Simulation summary

When the reaction [C2H5S]* + Ru(tmm)(CO)3 → [C2H5S]Ru(tmm)(CO)2* + CO (Ru(tmm)(CO)3 = tricarbonyl(trimethylenemethane)ruthenium) at a full inhibitor layer of diethyl disulfide (bound by Et2S2 → 2 C2H5S*; 2.5 per nm²) on clean Ru(0001) surface (simulation cell cross-section 1.57 nm²) is calculated with optB88-vdW//r2SCAN+rVV10 (remark: not checked against measurements; from a constrained structure, not a true saddle), the apparent activation energy relative to the separated reactants is 2.65 eV and the ETS − EIS, with the adsorbed state as initial state (IS) is 3.16 eV. We ran transition-state theory on r2SCAN+rVV10 on the reaction Ru(PhEt)(Et-chd) → Ru(PhEt)* + Et-chd* (Ru(PhEt)(Et-chd) = (1-ethyl-1,4-cyclohexadiene)(ethylbenzene)ruthenium) on clean Cu(111) surface (1.48 nm² surface unit cell, gas-phase pressure of 10 Pa) (remark: this method missed its lab check on sticking probabilities; a higher saddle may lie on the way; its electronic state is in doubt; the path was followed in a higher electronic state; the saddle covers only part of the step; the saddle may be that of another motion) and found that its Arrhenius activation energy of the reaction from the adsorbed state at 250 °C is 0.99 eV, its log10 of the forward prefactor in s⁻¹ at 250 °C, with the adsorbed state as the initial state is 14.5, its lg(k/s⁻¹) for the reaction starting from the adsorbed state, 250 °C is 5.0, its base-10 logarithm of the reverse rate coefficient in s⁻¹ at 250 °C is -2.9 and its log10 of the gross forward rate per site in s⁻¹ at 250 °C, not corrected for the reverse reaction is 3.2.